Simulation summary

r2SCAN+rVV10 predicts that BrF5 (Pnma, no. 62) has a crystal density of 3.42 g/cm^3, an E_hull (compound itself excluded from the hull) of -113 meV atom⁻¹ and a cohesive energy of the solid of 2.02 eV atom⁻¹. When BrF5 (Cmc21) is measured, the density is 3.09 g/cm³ (212 K).